With rev-vdW-DF2//r2SCAN+rVV10, we obtain for the reaction Cr* + F* + Sn(acac)2(g) → Cr(acac)* + SnF(acac)(g) at a top Cr atom (originally bonded to 5 F) on CrF3(01-12) slab at its fivefold-coordinated site (surface unit cell of 1.27 nm²) (remark: not checked against measurements; its electronic state is in doubt) a reaction energy of the ligand's uptake of -1.62 eV. Calculations on gaseous GeCl2(CO) (name: carbonyldichlorogermanium) with binary-encounter-Bethe (BEB) theory on G0W0 levels//ωB97X-D3(BJ) (remark: not checked against measurements) yield a total electron-impact ionization cross section at 12 eV of 0.428 Å², a total electron-impact ionization cross section at 15 eV of 2.25 Å², a total electron-impact ionization cross section at 20 eV of 5.37 Å², a total electron-impact ionization cross section at 30 eV of 9.70 Å², a total electron-impact ionization cross section at 50 eV of 12.9 Å² and a total electron-impact ionization cross section at 70 eV of 13.4 Å². Calculations on N on O's site near the interface of amorphous Al2O3 on amorphous InGa3Zn2O8 (5.2 Å into the amorphous Al2O3 from interface 1, at a site bonded to 4 Al) with TASK (remark: one site in one model; not converged with the cell's size; the same calculation in HSE06 missed its lab check) yield an effective correlation energy U (charge 0) of 0.97 eV. Calculations on Pt on Ga's site in GaAlSb2 [P-4m2] (an ordered alloy) with DD-RSH-CAM (remark: a lower state may be missing) yield a highest stable charge of 1 e. With r2SCAN, we obtain for GaAs (F-43m) with F on 3.12% of the As sites (6.9×10²⁰ cm⁻³) (periodic array of neutral dopants, at the undoped r2SCAN lattice, site symmetry mm2, no spin-orbit coupling) (remark: not checked against measurements; one dopant per cell can't show mixed charge states) a number of free carriers per dopant in the host's bands of 0.00. Calculations on interstitial B in zinc-blende AlP [F-43m] (charge +1, no free-carrier scattering, 1e20 defects/cm³) with r2SCAN + T-matrix and Boltzmann transport (remark: this method missed its lab check on dopants that give free carriers; the defect's scattering is probably a little low) yield a reduction of the lattice thermal conductivity at 300 K of 55 % and an added thermal resistivity at 300 K of 12 m K/kW. Calculations on an O atom (bonded to H, and to Ti of the surface) of intact adsorbed OH on TiN(111) with a complete NH monolayer at the would-be N positions (adsorbate coverage of 1.08 per nm²) with r2SCAN ΔSCF on r2SCAN+rVV10 geometries (remark: not checked against measurements; an idealized termination; a bond of the surface opens) yield a core-level O 1s binding-energy shift (relative to O bonded to 2 H in gaseous H2O, after adding the adsorbate-free surface's work function) of -5.01 eV, an initial-state part of the O 1s shift (relative to O bonded to 2 H in gaseous H2O, after adding the adsorbate-free surface's work function) of -0.89 eV and a final-state (screening) part of the O 1s shift (relative to O bonded to 2 H in gaseous H2O, after adding the adsorbate-free surface's work function) of -4.12 eV. With r2SCAN, we obtain for an O atom (bonded to 2 Ga and 1 Zn; 3.76 Å from the defect) at an O vacancy holding one H (charge +1; as H on metal; the missing O was bonded to 3 Ga; nearest metals Ga at 1.8 Å, Ga at 2.1 Å, Ga at 2.9 Å, Ga at 3.1 Å and Ga at 3.7 Å) in amorphous oxide of Ga and Zn in the atomic ratio 5:1 (remark: not checked against measurements; a learned potential made the glass; includes a lasting rearrangement of the glass; without the cell's charged background, about 0.2 eV higher per unit of positive charge; with the core hole its sign may differ) an initial-state O 1s binding-energy shift (relative to its element's mean in the defect-free film) of -0.36 eV and an initial-state O 1s binding-energy shift (relative to the same atom without the defect) of -0.07 eV. Calculations on a Zn atom (neighbours O at 1.92, 1.98, 2.08 and 2.11 Å; nearest metal Zn at 2.87 Å) in amorphous In-Ga-Zn oxide (In:Ga:Zn = 2:3:1) (defect-free, quenched sample 8) with r2SCAN ΔSCF (remark: not checked against measurements; a learned potential made the glass) yield a core-level Zn 2p binding-energy shift (relative to its element's mean in the defect-free film) of 0.16 eV. Calculations on Hf-site In in HfO2 (hafnium dioxide) [Pca2_1] (charge -2, spin 1/2, about C1 symmetry, nucleus: O with 3 Hf at 2.05 to 2.14 Å, 2.55 Å from the atom with the most spin) with r2SCAN on HSE06 geometries (remark: this charge is never the stable one; the electron may be partly the host's own) yield a quadrupole coupling eQVzz/h of ¹⁷O of -1.02 MHz and a net spin on the atom (in its Voronoi cell) of 0.052 electrons. Calculations on the gas-phase dissociative ionization e⁻ + AsMe2(NEtMe) → AsMe(NEtMe) + CH3⁺ + 2 e⁻ with B2GP-PLYP-D3(BJ)//ωB97X-D3(BJ) (remark: not checked against measurements) yield a thermochemical threshold energy at 0 K of 12.30 eV. With r2SCAN, we obtain for a Ge dangling bond (backed by two Ge and one O) with added SH near the interface of HfO2 on Ge(001) (0.3 Å into the Ge from interface 2, the lower (001) face of Ge against HfO2) (remark: one site in one model; one charge is only metastable; a lower structure may be missing; the passivant also bonds to other atoms; a nearby site is lower; a lower state of another sort isn't counted; the same calculation in HSE06 missed its lab check) a transition level above valence band of Ge (+2/0) of -0.09 eV. Calculations on Cl_O in amorphous In-Ga-Zn-O (In:Ga:Zn = 2:1:1) (site: O, original coordination: 4 In (2.10, 2.17, 2.19, 2.38 Å)) with DD-PBE0 (remark: a learned potential made the glass; not checked against measurements; one site in one model; may include the glass's own relaxation) yield a Fermi level, counted upwards from the conduction band minimum, at which the ion takes two electrons and parts into a neutral O vacancy and a distant ion (charge +1) of 0.35 eV. Calculations on amorphous Ta50C25N25 with one added Hf atom (largest-void insertion with ionic relaxation, mean of the per-site values) with r2SCAN (remark: a learned potential made the glass) yield a Bader charge of Hf (at rest) of 1.72 e, a Bader volume of Hf (at rest) of 12.3 Å³, a magnetic moment of Hf (at rest) of 0 μB and a distance from Hf to its nearest atom (at rest) of 2.14 Å. Calculations on the band of the Si-O stretch of OH bonded to Mo and Si (mixed with the bend of OH bonded to Si; motion of the slab's own bonds; 2 modes per cell) at the reacting site after the step Mo(CO)6 → Mo(CO)5* + CO on α-cristobalite SiO2(101) with 4.9 single silanols per nm² (1.6 nm² cell) with PBEsol (remark: the product may have lower forms) yield a mean length of the stretching bonds of 1.661 Å. With r2SCAN, we obtain for ZnO:Ge (P6_3mc, N_Ge = 8.8×10²⁰ cm⁻³, substitutional on 2.08% of the Zn sublattice) (periodic array of neutral dopants, at the undoped r2SCAN lattice, a competing form, site symmetry m) (remark: not checked against measurements) an energy relative to the preferred form with site symmetry 3m of 0.44 eV, a mean nearest-neighbor distance of Ge of 2.099 Å, a shortest nearest-neighbor distance of Ge of 1.934 Å, a longest nearest-neighbor distance of Ge of 2.579 Å and a displacement of Ge from the lattice site of 0.13 Å. With LAK on r2SCAN geometries, we obtain for GaSb (F-43m) with Hg replacing 3.12% of the Ga atoms (5.5×10²⁰ cm⁻³) (ordered neutral dopants, r2SCAN+rVV10 lattice parameters of the pristine host, spin-orbit coupling neglected) (remark: not checked against measurements) a number of free holes per dopant of 1. With harmonic transition-state theory on rev-vdW-DF2, we obtain for the SiH2Cl2* → SiH2Cl* + Cl* step on Ni/Si-terminated NiSi(111) carrying 1.9 preadsorbed N,N'-dimethylacetamidinate (Me-amd) ligands per nm² (1.54 nm² cell, Me-amd: N,N'-dimethylacetamidinate) (remark: this method missed its lab check on clean surfaces' barriers; the layer rearranges into a higher form than its reference, and a lower one may exist; the search may have missed a lower arrangement of the layer; getting through the layer probably has a higher barrier; an earlier saddle may be higher) a log10 of the backward rate constant in s⁻¹ (300 °C, per site at unit coverages) of 3.2. With r2SCAN, we obtain for Ta→Al substitution (Ta in place of Al) at the Σ3 (112)[1-10] symmetric tilt GB in CsCl-structure RhAl (solute coverage of one atom per 0.87 nm²) (remark: not checked against measurements) a segregation energy from a substitutional site in bulk RhAl (negative if bound) (most stable site) of -0.69 eV. Calculations on the reaction Zr-O + H2 → Zr-H + H-O of one molecule with one Zr-O bond in Zr2Al2O7 (amorphous) (single representative site, r(Zr–O) = 2.17 Å, 7 O on the attacked Zr, 1 Al + 2 Zr on the leaving O, angles to the bond 97°/107°) with r2SCAN on r2SCAN+rVV10 geometries (remark: barely checked against measurements; a learned potential made the glass; other bonds change too; probably about 0.2 eV too low, to judge by coupled cluster on molecules; the search is unsure in glasses with a metal; the attacked bond doesn't fully break) yield a transition-state energy (relative to the free gas and the empty glass) of 2.40 eV and an activation barrier (from the molecule's lowest state beside the bond) of 1.74 eV. Calculations on Ti-site Tc in rutile titania (charge 0, spin 3/2, about D2h symmetry, nucleus: Ti with 6 O at 1.92 to 1.99 Å, 3.57 Å from the atom with the most spin, mean of 4 alike) with PBEsol on HSE06 geometries (remark: hardly checked against measurements for such a metal) yield an isotropic ⁴⁷Ti hyperfine coupling a of -1.03 MHz and an axial ⁴⁷Ti hyperfine coupling b (A∥ = a + 2b) of -0.25 MHz. With PBE0-D3(BJ)/SMD//B3LYP-D4, we obtain for F⁻-induced Sn–O bond scission in the SnO2 model cluster SnF3-OSn(OH)3 in water (plus 3 explicit H2O, etchant conc. 1 M, route beginning with attachment of the incoming group to the metal) (remark: this method missed its lab check; no saddle was found, so a constrained structure stands in for it; includes the metal's uptake of water; the metal may hold too few waters; forms with a further bridge, which can be much lower, were left out) a Gibbs energy of the second transition state relative to the separated reactants (Sn-O breaks, 25 °C) of -105.5 kJ/mol. Calculations on a C atom (in C2H7NSi; bonded to 3 H and N; one of 2 alike) of reacted SiH3(NMe2) (split into C2H7NSi (on Ir and O), H (on Ir) and OH (with O from the slab, with no bond to the surface)) on Ir(111), with a quarter layer of O in fcc hollows (2×2) (coverage 0.98 per nm²) with RPBE ΔSCF on r2SCAN+rVV10 geometries (remark: not checked against measurements; other products may be lower) yield a core-level C 1s binding-energy shift (relative to C bonded to 3 H and N in gaseous SiH3(NMe2), after adding the adsorbate-free surface's work function) of -1.08 eV. Calculations on Zn2SnO4 (P4122), with 12.5% of Sn replaced by Hf (1.5 × 10^21 cm^-3) (periodic neutral impurities, r2SCAN lattice of the undoped host, spin-orbit coupling neglected) with r2SCAN (remark: not checked against measurements) yield a dopant scattering potential for electrons (rms matrix element times cell volume, between states 0.81 Å⁻¹ apart and 1.69 eV from the band edge) of 43 eV Å³. With r2SCAN with a full core hole, we obtain for an O atom (neighbours Ga at 1.88 Å (which has 4 O), In at 2.10 Å (6 O), Zn at 2.22 Å (5 O), In at 2.36 Å (5 O); 2.82 Å from the defect) at an O vacancy (charge +2; the missing O was bonded to 1 In, 1 Ga and 2 Zn; nearest metals In at 2.3 Å, Zn at 2.4 Å, Zn at 2.5 Å, Ga at 2.8 Å and Zn at 3.4 Å) in low-density amorphous InGaZnO4 (5.24 g/cm³) (remark: such values missed their lab check; a learned potential made the glass) a shift of the onset of the O K-edge absorption (relative to the same atom without the defect) of -0.62 eV and a shift of the centroid of the O K-edge absorption (relative to the same atom without the defect) of -0.32 eV. With r2SCAN, we obtain for a Zn atom (neighbours O at 1.80, 1.86 and 2.05 Å; nearest metal Zn at 3.01 Å; 2.32 Å from the defect) at an O vacancy (charge +2; the missing O was bonded to 1 In and 3 Zn; nearest metals Zn at 2.3 Å, Zn at 2.3 Å, Zn at 2.5 Å, In at 2.5 Å and Zn at 3.1 Å) in amorphous oxide of In and Zn in the atomic ratio 1:3 (remark: not checked against measurements; a learned potential made the glass; includes a lasting rearrangement of the glass; without the cell's charged background, about 0.2 eV higher per unit of positive charge; with the core hole its sign may differ) an initial-state Zn 1s binding-energy shift (relative to its element's mean in the defect-free film) of 0.84 eV and an initial-state Zn 1s binding-energy shift (relative to the same atom without the defect) of 0.97 eV. With r2SCAN + one-dimensional multiphonon theory with HSE06 coupling, we obtain for a C interstitial paired with C-site Cl in 4H-silicon carbide (h configuration on the C sublattice, M(q = +1) = 0 μ_B, M(q = 0) = 1 μ_B, with the q = +1 state metastable) (remark: it has rearranged away from the named sites; other routes probably dominate; such values missed their lab check badly, and real capture can be far faster) a direct multiphonon capture cross-section at 300 K (hole capture at charge 0) of 5.4e-22 cm². With r2SCAN, we obtain for Mn at the Σ5 (001) twist grain boundary in bcc Mo (most stable site, one solute atom per 0.99 nm²) a shortest Mn-Mo distance from the solute of 2.48 Å, a Bader charge of the Mn solute of 0.03 e, a Hirshfeld magnetic moment of the Mn solute of 2.83 μB and a Voronoi volume of the Mn solute of 15.3 Å³. Calculations on an ordered monolayer of the phosphonic acid C10H6F17O3P (R-PO(OH)2 → RPO3* + H2, R = 1H,1H,2H,2H-perfluorodecyl) on Ta(110) (clean surface) (3.72 × 10¹⁴ molecules/cm², 2 per cell) with r2SCAN+rVV10 on rev-vdW-DF2 geometries (remark: not checked against measurements) yield a reaction energy per molecule (from the uncoated surface and the gas, negative if favourable) of -5.21 eV and a work function of the uncoated surface of 5.01 eV. With r2SCAN, we obtain for a free-standing 0.6 nm diameter [110] nanowire of TaC [Fm-3m] (8 atoms per repeat, as Ta4C4) a share of the bulk's bonds lost in the ideal cut (bonds of up to 2.68 Å) of 33 % and a share of undercoordinated atoms in the ideal cut of 100 %. With r2SCAN, we obtain for As-core undissociated 60° dislocation with Be on the Al site, in AlAs (aluminum arsenide) [F-43m] (Burgers vector 1/2⟨110⟩, line along ⟨110⟩, glide plane (111), core structure: glide set, with a 5/7 ring and a single period, one defect per 16.1 Å of line) (remark: not checked against measurements; includes the potential of a charged line, which depends on the cell) a transition level above the bulk valence band (+1/-1, at the core) of 0.92 eV. With PBEsol on r2SCAN+rVV10 geometries, we obtain for a zero-bias MIM junction of FE ZrO2(001) (Pca2_1) with W(110) on both sides (thickness 8 cation planes, bcc W matched in-plane to the film, ideal abrupt single-domain model, P measured from the cubic fluorite reference, per outermost cation at the top interface 1/2 O taken out and 1/2 N put in, P directed at the top interface) (remark: not checked against measurements) a shift of the top interface's electron barrier from the stoichiometric interface's of -0.52 eV.